Computed values

[HSE] In2BSb3 in I-4m2, (100) surface, 8.5 Å film (remark: doubtful): calculated energy gap = 0.2 eV
[r²SCAN] In2Hf6N in P-3m1: heat of formation = -0.6 eV atom⁻¹